Calculations on an ordered monolayer of the silanetriol C6H8O3Si (O-H* + R-Si(OH)3 → O-Si(OH)2R* + H2O, R = phenyl) on hydroxylated rutile SnO2(110), with 4.7 terminal OH and 4.7 bridging OH per nm² with optB88-vdW on rev-vdW-DF2 geometries (remark: not checked against measurements; sensitive to the slab's thickness; the silanes aren't cross-linked; a small difference, which magnifies errors; at one density or more, includes a rearrangement of the surface) yield a ΔE_rxn per additional molecule for a coverage change from 3.11 to 4.66 nm⁻² (exothermic if negative) of -0.1 eV.